Crystal	Symmetry	System	Theory	Remark	Result	measured
In3AsSb2	Imm2	(100) surface, 4.6 Å film	PBE	-	E_vac − E_CBM 3.74 eV	-
RuIrGeSi	P4mm	(110) surface, 4.1 Å film	PBEsol	-	specific surface energy 1.69 J m⁻²	-
Bi3SbTe6	Pm	sheet, 2 layers	PBE+D3(BJ)	doubtful	VBM depth below vacuum 4.87 eV	-
orthorhombic TiNbSi4	F222	-	MACE-MPA-0 (machine-learned potential)	-	mean atomic volume 14.5 Å^3/atom	-
hexagonal LiCaP	P-62m	(10-10) surface plane, 6.0 Å thick film	PBEsol	-	average nearest-neighbour interatomic distance 2.636 Å; geometric slab thickness excluding atomic radii 4.942 Å; shortest nearest-neighbor distance 2.577 Å	-
orthorhombic Ru2PtNi	Pmmm	(110) surface plane, 4.3 Å thick film	MACE-MPA-0 (machine-learned potential)	-	specific surface energy 1.83 J m⁻²	-
Ga2AlAs3	P3m1	(11-20) surface, 6.0 Å film	LDA	-	computed bandgap energy 0.21 eV	-
hexagonal titania	P6_222	-	PBEsol	-	average high-frequency dielectric constant 3.663	TiO2 (rutile, P42/mnm): electronic permittivity = 7 (single crystal, direction not clearly stated)